Simulation summary

| compound | space group | system | functional | remark | defect formation enthalpy ΔH$_f$ [eV] |
|---|---|---|---|---|---|
| CaAu4Ag2 | I4/mmm | neutral Au vacancy, 28-atom cell, from the pure elements | DFT-HSE06 | doubtful: it includes the strain energy of another functional's geometry | 0.71 |